Computed values

Formula	Case	Theory	Zero-point energy [eV]
gaseous GaH2(OSiMe3)	name: dihydrido(trimethylsiloxo)gallium	ωB97X-D3(BJ)	3.524
gaseous InMe2(NH3)⁻	singlet, in loosely held pieces, anion of: amminedimethylindium	ωB97X-D3(BJ)	2.814